Calculated properties

compound & symmetry & method & N(E) within ~0.4 eV of E$_F$ [states/eV per atom] \\
\hline
In3Ga2B2Bi7 & R3m & r2SCAN & 0.186 \\